DFT (r2SCAN) gives MgPd2Al [Fm-3m] (no spin) a volume of 15 Å³ per atom.

DFT (r2SCAN) gives orthorhombic Na2MnP2 [Ibam, orthorhombic] a ΔE_f of -0.5 eV atom⁻¹.

DFT (r2SCAN) predicts that Fe2GeS4 [I-42m] has a volume of 21 Å³ per atom.

DFT (r2SCAN) gives orthorhombic Sc3PtAu3Al2 [Amm2, orthorhombic] (non-spin-polarized) a ΔE_f of -0.9 eV atom⁻¹.

DFT (r2SCAN) predicts that monoclinic NaCrTiO4 [P2/m, monoclinic] has a computed smallest direct gap of 2.09 eV.

r2SCAN+rVV10 gives hexagonal Ca2MgNi3 [P6_3/mmc, hexagonal] a ΔE_f of 0.0 eV atom⁻¹.

r2SCAN+rVV10 gives LiVTe2 [C2/m] a maximum on-site magnetic moment of 2.12 μ_B, a spontaneous magnetization of 0.26 T, a Fermi-level spin polarization magnitude of 81 % and an E(lowest non-FM order) − E(FM) of 8 meV per magnetic atom.

r2SCAN+rVV10 gives Cs2NaCl [I41/amd] a computed smallest direct gap of 0.62 eV.